Simulation summary

Calculations on a surface Hf atom (bonded to 6 O, and to F of the adsorbate; 1.2 Å below the adsorbate-free surface's top heavy atom) beside intact adsorbed BF3 on HfO2(001) (monoclinic, hydroxylated, bridging OH at 7.6 nm⁻²) (coverage 0.95 per nm²) with PBEsol ΔSCF on r2SCAN+rVV10 geometries (remark: its lab check passed, but had no case like this; its calibration, in a metal, may not carry over; less sure for a transition metal in a compound) yield a Hf 4f7/2 BE (vs. E_vac of the adsorbate-free surface, one-point calibration to experiment) of 21.44 eV.